First-principles data

YZrO2 [P4/mmm, no. 123] by PBEsol -> lowest optical phonon at the zone centre (negative if imaginary) -143.1 cm⁻¹
Hf2VMo2 [R-3m], +1.2% uniaxial strain along [11-20] by HSE06 -> computed band gap 0.00 eV
Tl3VO4 [Imm2], -1.5% uniaxial strain along [100] by r²SCAN -> lattice constant a 5.792 Å, lattice constant b 8.280 Å, lattice constant c 6.532 Å, density 7.718 g/cm³, mean distance to the nearest neighbour 2.013 Å, shortest distance from V to its first shell of neighbours 1.707 Å
Sb2Te5 [Fdd2, no. 43] by HSE06 (remark: doubtful: it includes the strain energy of another functional's geometry) -> formation energy 0.02 eV per atom
CsK2TlCl4 [P2/m, no. 10] by AK13 -> mean electronic relative permittivity 2.309, long-wavelength refractive index (mean over directions) 1.519
ZrAgAl [Amm2] by HSE12s -> computed band gap 0.00 eV
Cs2YbCl4 [I4/mmm, no. 139], under 1.5 GPa pressure by HSE06 -> change in volume -6.840 %
Au2AgZn [P4/mmm, no. 123], under 6 GPa pressure by PBEsol -> volume 15.6 Å³ per atom